First-principles data

| Formula | Symmetry | System | Theory | Result |
|---|---|---|---|---|
| Nb8Ge | Fmmm | neutral Ge-on-Nb antisite (next to 2 Ge and 12 Nb), 36-atom cell | DFT-PBEsol | density of states within about 0.4 eV of the Fermi level 0.949 states/eV per atom |
| Pt<sub>7</sub>Zn<sub>2</sub> | P-31m | - | HSEsol | calculated band gap 0.00 eV |
| Si<sub>3</sub>C<sub>2</sub>Ge | Pmn2<sub>1</sub> | - | DFT-HSE06 | calculated band gap 0.00 eV |
| TiPt<sub>4</sub>Se<sub>8</sub>Te<sub>2</sub> | P3m1 | neutral Se-on-Pt antisite (site 3 of 4), 45-atom host supercell | DFT-r2SCAN | density of states within about 0.4 eV of the Fermi level 0.317 states/eV per atom; spin polarisation near the Fermi level 6.69 %; net spin moment of the cell 0.241 μB; largest spin moment on one atom 0.091 μB |